DFT results

- Ru(0001) with one hcp-bound O atom per four top-layer Ru atoms (2×2 periodicity), surface Ru atom (bonded to O and 9 Ru, and to C and Ru of the adsorbate; 1.1 Å below the adsorbate-free surface's top heavy atom; one of 2 alike) beside reacted RuCpEt(CO)2 (split into C7H5O2Ru (on Ru) and C2H5 (on Ru)), surface concentration Γ = 0.99 nm⁻²: r2SCAN ΔSCF on r2SCAN+rVV10 geometries (remark: its lab check passed, but had no case like this; other products may be lower) binding energy of the Ru 3d5/2 photoemission line (zero at the Fermi level, calibrated using one measured line) 280.18 eV, Ru 3d5/2 chemical shift referenced to the substrate's own Ru 3d5/2 line 0.18 eV, Ru 3d5/2 initial-state shift vs. the substrate line 0.18 eV, Ru 3d5/2 XPS shift due to final-state effects, measured from the substrate's own peak 0.00 eV
- IGZO (InGaZnO$_4$) (space group P2/m), zinc–oxygen divacancy, cation-ordered cell, minimum-energy defect configuration for every charge state: DD-r2SCAN (remark: not checked against measurements) lowest principal value of the force dipole tensor at defect charge q = +2, Fermi level at the top of the valence band (positive when it dilates the crystal) -5.1 eV, intermediate principal double-force moment of the defect (elastic dipole, positive = expansive), charge +2, Fermi level at the top of the valence band 3.9 eV, highest principal component of the elastic dipole tensor, P$_{max}$ (charge state +2, Fermi level at the valence band maximum, positive for expansion of the host) 10.2 eV
- rutile TiO2, (111) film clamped to the lattice of WO2, space group C2/c, the ideal rutile cell's axes a ≤ b: DFT-PBEsol (remark: the same calculation in PBEsol on the r2SCAN+rVV10 structure missed its lab check) ε$_∞$ along a 6.25, bb component of the electronic dielectric tensor 6.25, optical dielectric constant along the c axis 8.09
- gaseous Sb(SiH3), name: (silyl)antimony: ωB97M-V without VV10//ωB97X-D3(BJ) (remark: not checked against measurements) orientationally averaged static electronic polarizability 11.4 Å^3
- Si substituting for Sc at the coincidence interface of Al$_3$Sc(111) with Ti-terminated TiN(111), 0.87 nm² of interface per solute atom, surface cell ratio 1:4, relative rotation 0°, residual TiN strain -3.4% / -3.4%: DFT (r2SCAN) (remark: this method missed its lab check; an idealized interface, with no sites tried inside the TiN; the conductor would break within itself first) Rice-Wang strengthening energy per solute atom (positive = strengthening, negative = embrittling), solute remaining on the Al$_3$Sc surface 0.91 eV, areal change in work of separation caused by the solute (negative if embrittling), solute on the Al$_3$Sc fracture surface 0.17 J m⁻²
- amorphous In-Ga-Zn-O (In:Ga:Zn = 2:1:2), O atom (bonded to 2 In and 1 Ga at 1.82 to 2.11 Å), non-defective cell, melt-quench realization 4: LAK on r2SCAN geometries (remark: such values missed their lab check; a learned potential made the glass) ¹⁷O QCC (C_Q) 4.47 MHz
- β-Si3N4(0001) with 6.0 OH and 6.0 NH per nm², carrying the product of Mo(CO)6 → Mo(CO)5* + CO, H2 adsorbed, 1.50 nm² cell, gas at 10 Pa: transition-state theory on ωB97M-V//r2SCAN+rVV10 (remark: not checked against measurements; the slab has a lower form) log10 of the fractional coverage of physisorbed or chemisorbed intact molecules in equilibrium with the gas at 250 °C, not counting reactions -7.8
- α-cristobalite SiO$_2$(101) surface with 4.9 single silanol groups per nm², N atom (in C16H41N4Nb; bonded to H, 2 C and Nb; donating an H bond to O; N-C 1.48 to 1.50 Å, N-Nb 2.29 Å) of reacted Nb(NtBu)(NEt2)3 (turned into C16H41N4Nb (with H2 from the slab, on O)), surface concentration Γ = 0.61 nm⁻²: PBEsol ΔSCF on r2SCAN+rVV10 geometries (remark: not checked against measurements; other products may be lower) core-level N 1s binding-energy shift (relative to N bonded to 2 C and Nb in gaseous Nb(NtBu)(NEt2)3) 2.04 eV
- diamond cubic silicon (space group Fd$\bar{3}$m), interstitial Tc, charge 0, spin 1/2, about D2d symmetry, nucleus: Si with 4 Si at 2.33 to 2.36 Å, 4.78 Å from the atom with the most spin, mean of 4 alike: r2SCAN on HSE06 geometries (remark: sensitive to the k-mesh) site spin magnetisation (Voronoi-cell integration) 0.004 electrons
- an isolated pair of neutral Ca and Sr atoms, lowest electronic state found, positive if the Sr end is positive: scalar-relativistic r2SCAN permanent dipole moment (PDM) at R = 0.6 Å 1.79 D, permanent dipole moment (PDM) at R = 0.7 Å 1.29 D, permanent dipole moment (PDM) at R = 0.8 Å 1.16 D, permanent dipole moment (PDM) at R = 0.9 Å 1.18 D, permanent dipole moment (PDM) at R = 1 Å 0.80 D, permanent dipole moment (PDM) at R = 1.1 Å 0.20 D
- gas-phase reaction Ru(Me-amd)2(CO)2 → Ru(Me-amd)2(CO) + CO, Me-amd: N,N'-dimethylacetamidinate: a collision-limit estimate on r2SCAN-D4//PBE0-D3(BJ) with Lindemann falloff (remark: not checked against measurements) log10 of the upper limit to the rate constant in s⁻¹ at 300 °C in 100 Pa of N$_2$ 0.6
- gaseous Mo(CO)5(thf), thf: tetrahydrofuran: PBE0-D3(BJ) total dipole moment 7.26 D, HOMO energy level -6.13 eV, computed ε$_{LUMO}$ − ε$_{HOMO}$ 4.28 eV, zero-point correction 421.4 kJ mol⁻¹, molar entropy under standard conditions of pressure, 298 K 577 J/(mol K), wavenumber of the strongest IR-active mode in the harmonic approximation 2053 cm⁻¹
- CH3 adsorbed on Co/Si-terminated CoSi(100) precovered with 7.7 O per nm², 1.17 nm² cell: r2SCAN+rVV10//rev-vdW-DF2 (remark: the same calculation in rev-vdW-DF2 missed its lab check on clean surfaces; the surface itself rearranges; the energy of spin polarization is rev-vdW-DF2's; the layer rearranges into a lower form than its reference; the layer has a lower arrangement that the search missed; the slab's lower magnetic state isn't used) ΔE$_{ads}$ (negative for stable adsorption) -2.79 eV, ΔE$_{ads}$ relative to the clean surface (positive = weaker adsorption) -0.52 eV
- Rh(111) with an adatom, reaction Rh(hfac)* + Hhfac(g) → Rh(hfac)2* + 0.5 H2(g) at the added Rh atom (originally bonded to 3 Rh), 1.55 nm² surface cell: r2SCAN+rVV10 (remark: not checked against measurements; crowded by its periodic images; its electronic state is in doubt; r2SCAN+rVV10's magnetism here may be an artefact) reaction energy of the ligand's uptake -3.03 eV
- non-crystalline HfO$_2$ with 6.7 surface OH groups per square nanometer, reaction O-H* + HfCp2Cl2 → O-Hf(C5H5)2Cl* + HCl (HfCp2Cl2 = dichlorobis(cyclopentadienyl)hafnium) at a full inhibitor layer of acetic acid (bound by AcOH + OH* → C2H3O2* + H2O; 6.7 per nm²), less one molecule per cell,, 1.19 nm² supercell: r2SCAN+rVV10 (remark: not checked against measurements; a surface atom is drawn up, over an unknown barrier; one patch of a glass that a learned potential made) reaction energy from the separated reactants to the adsorbed products 0.09 eV, ΔE, separated reactants → separated products 0.37 eV
- amorphous gallium-zinc oxide (1:2 Ga:Zn), H atom (neighbours Zn at 1.72 Å (which has 5 O), Ga at 1.95 Å (4 O); nearest O at 2.28 and 2.29 Å) with the most spin in its sphere at interstitial H (charge 0; as H on metal; nearest metals Zn at 1.7 Å, Ga at 1.9 Å, Ga at 2.7 Å, Zn at 2.9 Å and Ga at 2.9 Å): HSE06 on r2SCAN geometries (remark: a learned potential made the glass; the structure isn't a minimum in HSE06; this form is never the stable one in HSE06) A$_{iso}$(¹H) 944 MHz, principal ¹H hyperfine coupling constant of least magnitude 941 MHz, principal ¹H hyperfine coupling constant of intermediate magnitude 944 MHz, ¹H hyperfine coupling tensor principal component (largest in magnitude) 947 MHz